Simulation summary

With DFT-r2SCAN, we obtain for the NiTiSb(100) surface (F$\bar{4}$3m, #216) a surface energy of 1.37 J/m².